DFT results

When rhombohedral NaMoO₂ (sodium molybdenum oxide) (R-3m) is calculated with r2SCAN+U, the calculated smallest direct band-gap energy Eg,dir is 3.65 eV.
When cubic Mg₃VO₄ (magnesium vanadium oxide) (Pm-3m) (temperature: 300) is calculated with Boltzmann equation in r2SCAN+U (remark: without scattering by spins), the lowest directional κL at 300 K (r2SCAN+U, phonon BTE) is 44.63 W/mK and the κL,max/κL,min at 300 K from the r²SCAN+U phonon BTE is 1.00.